Computed values

compound; case; theory; result
the first transition state in the aqueous cleavage of the Zr-O bond of Zr(OH)3-OZr(OH)3 (a cluster model of ZrO2) by HF2⁻; "6 further explicit waters, etchant at 1 mol/L, a path on which the metal first binds the new group; at this point: Zr-F forms"; ωB97M-V/SMD//B3LYP-D4; "Wiberg bond index of the Zr–O bond to the leaving group 0.46; charge of the central Zr in Knizia's intrinsic atomic orbital scheme 1.74 e; IAO-derived partial atomic charge on the O being displaced -0.82 e; Zr-F WBO (bond being formed) 0.16"
second intermediate in the aqueous cleavage of the Zr-O bond of Zr(OSiH3)2(OH)-OSiH3 (a cluster model of a silicate of Zr) by HF2⁻; "3 further explicit waters, etchant at 1 mol/L, a path on which the metal first binds the new group; at this point: with the bond whole and a new group other than water on the metal"; ωB97M-V/SMD//B3LYP-D4; "Wiberg bond index of the Zr–O bond to the leaving group 0.76; charge of the central Zr in Knizia's intrinsic atomic orbital scheme 1.75 e; IAO-derived partial atomic charge on the O being displaced -0.95 e"
second intermediate (Int2) in aqueous HF/H₃O⁺ cleavage of the Zr-O bond in the Zr(OH)₃-OZr(OH)₃ ZrO₂ cluster model; "3 further explicit waters, etchant at 1 mol/L, its parts already together, a path on which the metal first binds the new group; at this point: with the bond whole and a new group other than water on the metal"; ωB97M-V/SMD//B3LYP-D4; "Wiberg bond index of the Zr–O bond to the leaving group 0.46; charge of the central Zr in Knizia's intrinsic atomic orbital scheme 1.78 e; IAO-derived partial atomic charge on the O being displaced -0.81 e; Wiberg index of the Zr–F bond just formed 0.68"
ZrO₂ model cluster Zr(OH)₂F-OZr(OH)₃ at the third transition state of its zirconium–oxygen bond cleavage by H₃PO₄ in aqueous medium; "3 further explicit waters, etchant at 1 mol/L, a path on which the metal first binds the new group; at this point: Zr-O breaks"; ωB97M-V/SMD//B3LYP-D4; "Wiberg bond index of the Zr–O bond to the leaving group 0.04; charge of the central Zr in Knizia's intrinsic atomic orbital scheme 1.82 e; IAO-derived partial atomic charge on the O being displaced -0.79 e"